DFT results

3C-SiC (F-43m), Ni on Si's site, charge -1, 3 unpaired electrons; PBEsol (remark: its small supercell probably lowers the symmetry; from a small supercell, whose images affect the defect strongly); d(Ni–C) for the 4 closest C atoms 1.96 Å; force constant k of the Ni–C stretch (4 nearest C atoms) 6.4 eV/Å²